With r2SCAN meta-GGA, we obtain for In5RuCa [P4/mmm, tetragonal] an ε′(633 nm) of -4.2 and an imaginary dielectric function ε_2(633 nm) of 26.
Calculations on In2AuCuSe4 [I-42m, tetragonal] with r2SCAN+rVV10 yield an ε′(633 nm) of 6.7 and an imaginary dielectric function ε_2(633 nm) of 5.5.
With r2SCAN meta-GGA, we obtain for ScCuSi [P21/m] an ε′(633 nm) of 8.3 and an imaginary dielectric function ε_2(633 nm) of 21.
With r2SCAN meta-GGA, we obtain for Mg3Ag3Zn2 [Immm] an ε′(633 nm) of -21 and an imaginary dielectric function ε_2(633 nm) of 20.
Calculations on Al3Nb3N [Fd-3m, cubic] with r2SCAN meta-GGA yield an ε′(633 nm) of 7.4 and an imaginary dielectric function ε_2(633 nm) of 29.
With r2SCAN meta-GGA, we obtain for Zn5RuZr6 [Cmmm, orthorhombic] an ε′(633 nm) of 3.4 and an imaginary dielectric function ε_2(633 nm) of 27.
Calculations on In6Mg6Sr [Immm, orthorhombic] with r2SCAN meta-GGA yield an ε′(633 nm) of -22 and an imaginary dielectric function ε_2(633 nm) of 30.
Calculations on Rh2MgGe2 [P21/m, monoclinic] with r2SCAN meta-GGA yield an ε′(633 nm) of 5.5 and an imaginary dielectric function ε_2(633 nm) of 15.
Calculations on Sc3SiC [P4/mbm, tetragonal] with r2SCAN meta-GGA yield an ε′(633 nm) of 8.7 and an imaginary dielectric function ε_2(633 nm) of 16.
With r2SCAN meta-GGA, we obtain for AgMnSc2 [P4/mmm, tetragonal] an ε′(633 nm) of -3.1 and an imaginary dielectric function ε_2(633 nm) of 10.
With r2SCAN meta-GGA, we obtain for Al4Ga3AgBa2 [P-4m2, tetragonal] an ε′(633 nm) of 2.7 and an imaginary dielectric function ε_2(633 nm) of 28.
Calculations on Na3PdAs3 [C2/m] with r2SCAN meta-GGA yield an ε′(633 nm) of 5.1 and an imaginary dielectric function ε_2(633 nm) of 5.4.
With r2SCAN meta-GGA, we obtain for Ni5SiSb [P4/mmm, tetragonal] an ε′(633 nm) of -7.2 and an imaginary dielectric function ε_2(633 nm) of 17.
Calculations on SnGaInCa [Pmmm, orthorhombic] with r2SCAN meta-GGA yield an ε′(633 nm) of -24 and an imaginary dielectric function ε_2(633 nm) of 19.
Calculations on MgHfIrPt [F-43m] with r2SCAN meta-GGA yield an ε′(633 nm) of -6.2 and an imaginary dielectric function ε_2(633 nm) of 7.5.
With r2SCAN meta-GGA, we obtain for Y2CoIn [P4/mmm] an ε′(633 nm) of 5.8 and an imaginary dielectric function ε_2(633 nm) of 15.
With r2SCAN meta-GGA, we obtain for RuCaBa2O6 [Fm-3m, cubic] an ε′(633 nm) of 7.9 and an imaginary dielectric function ε_2(633 nm) of 3.9.
With r2SCAN meta-GGA, we obtain for AuSi [C2/m] an ε′(633 nm) of 9.7 and an imaginary dielectric function ε_2(633 nm) of 16.
With r2SCAN meta-GGA, we obtain for Lu5Si3B [P63/mcm, hexagonal] an ε′(633 nm) of 2.4 and an imaginary dielectric function ε_2(633 nm) of 17.
With r2SCAN meta-GGA, we obtain for cobalt monoboride (CoB) [Pnma, orthorhombic] an ε′(633 nm) of -2.1 and an imaginary dielectric function ε_2(633 nm) of 28.
Calculations on MgAg4Zn3 [P4/mmm] with r2SCAN meta-GGA yield an ε′(633 nm) of -9.9 and an imaginary dielectric function ε_2(633 nm) of 4.1.
Calculations on Rh3PdSe8 [C2/m, monoclinic] with r2SCAN+rVV10 yield an ε′(633 nm) of 1.4 and an imaginary dielectric function ε_2(633 nm) of 19.
Calculations on GaY4AsS2 [P2/m, monoclinic] with r2SCAN meta-GGA yield an ε′(633 nm) of 2.7 and an imaginary dielectric function ε_2(633 nm) of 8.9.
Calculations on Zn3Rh2Sr [P6/mmm, hexagonal] with r2SCAN meta-GGA yield an ε′(633 nm) of -2.2 and an imaginary dielectric function ε_2(633 nm) of 13.